Simulation summary

| formula | symmetry | method | remark | mixing energy relative to BaCa₄Te₅ and BaSr₄Te₅ in the C2/m structure [meV atom⁻¹] |
|---|---|---|---|---|
| monoclinic ordered Ba₀.₂Sr₀.₆Ca₀.₂Te | Cm | HSE06 | doubtful: it includes the strain energy of another functional's geometry | 4.583 |